{"compound": "Os₂RbS₆", "space_group": "Fd3̄m, No. 227", "method": "PBE", "crystal density [g/cc]": 4.957, "average nearest-neighbor distance [Å]": 2.478, "a [Å]": 12.08, "mean Rb-site bond distance (CN = 6) [Å]": 3.571}
{"compound": "W₂Ta₂S₅Se₃", "space_group": "Pm, No. 6", "method": "PBE+D3(BJ)", "crystal density [g/cc]": 8.186, "average nearest-neighbor distance [Å]": 2.455, "a [Å]": 5.688, "length of lattice vector b [Å]": 3.278, "lattice parameter c [Å]": 12.26, "lattice parameter β (conventional cell) [°]": 90.17}
{"compound": "frankdicksonite (BaF₂)", "experimental value": "density = 4.83 g/cm³ (fluorite), a = 6.2 Å (cF12)", "method": "PBE", "crystal density [g/cc]": 4.696, "average nearest-neighbor distance [Å]": 2.720, "a [Å]": 6.283, "mean Ba-site bond distance (CN = 8) [Å]": 2.720}
{"compound": "Heusler Co₂ZnGe", "experimental value": "a = 5.74 Å (MnCu2Al type)", "method": "PBEsol", "remark": "doubtful", "crystal density [g/cc]": 9.375, "average nearest-neighbor distance [Å]": 2.451, "a [Å]": 5.660, "mean Zn-site bond distance (CN = 8) [Å]": 2.451}
{"compound": "Mn₂OTe", "space_group": "P6̄m2, No. 187", "method": "PBE", "crystal density [g/cc]": 6.370, "average nearest-neighbor distance [Å]": 2.461, "a [Å]": 3.480, "lattice parameter c [Å]": 6.299, "mean O-site bond distance (CN = 6) [Å]": 2.354}
{"compound": "InPNi₂O₆", "space_group": "R3, No. 146", "method": "PBEsol", "crystal density [g/cc]": 6.206, "average nearest-neighbor distance [Å]": 1.824, "a [Å]": 4.977, "lattice parameter c [Å]": 13.44, "mean P-site bond distance (CN = 6) [Å]": 1.739}
{"compound": "HfSiC₂", "space_group": "P6₃mc, No. 186", "method": "PBEsol", "crystal density [g/cc]": 7.398, "average nearest-neighbor distance [Å]": 1.964, "a [Å]": 3.280, "lattice parameter c [Å]": 11.11, "mean Hf-site bond distance (CN = 4) [Å]": 2.120}
{"compound": "TaZrSi₂", "space_group": "R3̄m, No. 166", "method": "PBE", "crystal density [g/cc]": 7.457, "average nearest-neighbor distance [Å]": 2.611, "a [Å]": 3.729, "lattice parameter c [Å]": 18.22, "mean Zr-site bond distance (CN = 6) [Å]": 2.683}
{"compound": "ZrGeO4", "space_group": "I-4m2", "method": "LDA", "crystal density [g/cc]": 5.186, "average nearest-neighbor distance [Å]": 1.915, "a [Å]": 3.787, "lattice parameter c [Å]": 10.18, "mean Zr-site bond distance (CN = 6) [Å]": 2.060}
{"compound": "Sn5Se4Te", "space_group": "I-4m2", "method": "PBEsol", "crystal density [g/cc]": 6.111, "average nearest-neighbor distance [Å]": 2.841, "a [Å]": 5.418, "lattice parameter c [Å]": 19.20, "mean Sn-site bond distance (CN = 4) [Å]": 2.885}
{"compound": "Pt₃HfSSe₇", "space_group": "Pm, No. 6", "method": "PBE+D3(BJ)", "crystal density [g/cc]": 8.810, "average nearest-neighbor distance [Å]": 2.507, "a [Å]": 6.273, "length of lattice vector b [Å]": 3.707, "lattice parameter c [Å]": 10.93, "lattice parameter β (conventional cell) [°]": 91.29}
{"compound": "CrTaN₂", "space_group": "P3m1, No. 156", "system": "spins alternating (10-10) planes", "method": "PBEsol", "crystal density [g/cc]": 9.665, "average nearest-neighbor distance [Å]": 1.946}
{"compound": "Ga₃InTe₄", "space_group": "P3m1, No. 156", "method": "r²SCAN+D3(BJ)", "crystal density [g/cc]": 5.466, "average nearest-neighbor distance [Å]": 2.614, "a [Å]": 4.128, "lattice parameter c [Å]": 34.36, "mean Te-site bond distance (CN = 3) [Å]": 2.713}
{"compound": "Zr₃SnS₂Se₆", "space_group": "Pm, No. 6", "method": "PBE+D3(BJ)", "crystal density [g/cc]": 5.325, "average nearest-neighbor distance [Å]": 2.621, "a [Å]": 6.520, "length of lattice vector b [Å]": 3.716, "lattice parameter c [Å]": 11.97, "lattice parameter β (conventional cell) [°]": 90.11}
{"compound": "Sn₂CaBaO₆", "space_group": "P4/mmm, No. 123", "method": "PBEsol", "crystal density [g/cc]": 6.300, "average nearest-neighbor distance [Å]": 2.189, "a [Å]": 4.070, "lattice parameter c [Å]": 8.129, "mean Ba-site bond distance (CN = 12) [Å]": 2.920}
{"compound": "Al₂V₃Ti₃C₄", "space_group": "P3̄m1, No. 164", "method": "r2SCAN", "crystal density [g/cc]": 4.709, "average nearest-neighbor distance [Å]": 2.169, "a [Å]": 2.989, "lattice parameter c [Å]": 18.15, "mean first-shell distance at the V site [Å]": 2.058}
{"compound": "LaNaS₂", "space_group": "R3̄m, No. 166", "method": "PBEsol", "crystal density [g/cc]": 3.781, "average nearest-neighbor distance [Å]": 2.893, "a [Å]": 4.188, "lattice parameter c [Å]": 19.61, "mean La-site bond distance (CN = 6) [Å]": 2.866}
{"compound": "ZnLiN", "space_group": "P4/nmm, No. 129", "experimental value": "ZnLiN (antifluorite type, F-43m): density = 4.61 g/cm³", "method": "LDA", "crystal density [g/cc]": 4.900, "average nearest-neighbor distance [Å]": 2.113}
{"compound": "B20 MnSi", "experimental value": "density = 5.9 g/cm³ (cubic), a = 4.56 Å", "method": "PBE", "crystal density [g/cc]": 5.983, "average nearest-neighbor distance [Å]": 2.279, "a [Å]": 4.517, "mean Mn-site bond distance (CN = 7) [Å]": 2.425}
{"compound": "AlN", "space_group": "Fm-3m", "experimental value": "a = 4.04 Å (rocksalt); AlN (hexagonal, P63mc): density = 3.255 g/cm³ (298 K)", "method": "PBEsol", "crystal density [g/cc]": 4.083, "average nearest-neighbor distance [Å]": 2.027, "a [Å]": 4.055, "closest interatomic contact involving aluminum [Å]": 2.027}
{"compound": "Pb₃Si", "space_group": "P4̄m2, No. 115", "method": "PBEsol", "crystal density [g/cc]": 7.682, "average nearest-neighbor distance [Å]": 2.783, "a [Å]": 4.561, "lattice parameter c [Å]": 6.749, "mean Pb-site bond distance (CN = 4) [Å]": 2.880}
{"compound": "Hf₃NbO₈", "space_group": "C222, No. 21", "method": "PBEsol", "crystal density [g/cc]": 7.717, "average nearest-neighbor distance [Å]": 2.037, "a [Å]": 5.627, "length of lattice vector b [Å]": 10.29, "lattice parameter c [Å]": 5.624, "mean Hf-site bond distance (CN = 6) [Å]": 2.071}
{"compound": "PtGe", "space_group": "R3̄m, No. 166", "method": "PBE", "crystal density [g/cc]": 9.907, "average nearest-neighbor distance [Å]": 2.391, "a [Å]": 4.358, "lattice parameter c [Å]": 16.37, "mean Pt-site bond distance (CN = 4) [Å]": 2.485}
{"compound": "Ba2ZrHfO6", "space_group": "P4/mmm", "method": "PBE", "crystal density [g/cc]": 7.082, "average nearest-neighbor distance [Å]": 2.278, "a [Å]": 4.218, "lattice parameter c [Å]": 8.439, "mean Hf-site bond distance (CN = 5) [Å]": 2.103}